Calculated properties

formula & case & functional & remark & binding energy of the Mo 3d5/2 photoemission line (zero at the Fermi level, calibrated using one measured line) [eV] & Mo 3d5/2 chemical shift referenced to the substrate's own Mo 3d5/2 line [eV] \\
\hline
bare Mo(110) & surface Mo atom (bonded to 10 Mo, and to Zn of the adsorbate; level with the adsorbate-free surface's top heavy atom; one of 3 alike) beside intact adsorbed ZnEt2, coverage 0.89 per nm² & RPBE ΔSCF on r2SCAN+rVV10 geometries & its lab check passed, but had no case like this; at best metastable, as a reacted form is lower & 227.68 & -0.22 \\